DFT results

With r2SCAN on HSE06 geometries, we obtain for a pair made of a nitrogen dopant on an oxygen site and a nitrogen dopant on an oxygen site in wurtzite zinc oxide [P63mc, no. 186] (charge +1, spin 1/2, about C1 symmetry, nucleus: Zn with 2 O at 1.98 to 2.00 Å, 1 N at 2.10 Å and 1 Zn at 2.57 Å, 2.81 Å from the atom with the most spin) (remark: this charge is never the stable one) a CQ(⁶⁷Zn) of 21.1 MHz and a local spin population from Voronoi analysis of 0.037 electrons. With hybrid DFT (HSE06), we obtain for a pair made of a silicon dopant on a gallium site and a zinc-site vacancy in IGZO [P2/m, no. 10] (Ga and Zn ordered in rows, charge 0, spin 1/2, about C1 symmetry, nucleus: Zn with 4 O at 1.97 to 1.99 Å, 1.99 Å from the atom with the most spin) (remark: this charge is never the stable one) a CQ(⁶⁷Zn) of 10.6 MHz, an asymmetry parameter η of 0.31, a local spin population from Voronoi analysis of 0.001 electrons, an integrated s spin density inside the atomic PAW sphere of -0.004 electrons, a Np↑ − Np↓ in the atom's PAW sphere of -0.006 electrons and a d-projected spin magnetization within the atom's PAW sphere of 0.009 electrons. Calculations on a pair made of a substitutional tin dopant and a substitutional zinc dopant in c-silicon (charge -1, spin 1/2, about C3v symmetry, nucleus: Zn with 3 Si at 2.33 to 2.34 Å and 1 Sn at 2.66 Å, part of the defect, 2.66 Å from the atom with the most spin) with DD-PBE0 on HSE06 geometries yield a CQ(⁶⁷Zn) of 41.3 MHz and a local spin population from Voronoi analysis of 0.141 electrons.